DFT results

[r2SCAN+D3(BJ)] elemental nitrogen (N) [Immm], at 3 GPa (remark: doubtful): harmonic average of the effective mass of holes over crystal directions = 3.345 m₀
[DFT (r2SCAN)] Cu2MnHfS4 [I-42m]: harmonic average of the effective mass of holes over crystal directions = 1.496 m₀, largest local magnetic moment (spin contribution) = 4.280 Bohr magnetons
[DFT-PBEsol] BaNiF6 [R-3m], +4.5% biaxial strain in the (0001) plane, other dimensions held (remark: doubtful): harmonic average of the effective mass of holes over crystal directions = 6.262 m₀
[DFT-PBEsol] Sn3S4Se2, sheet: harmonic average of the effective mass of holes over crystal directions = 0.397 m₀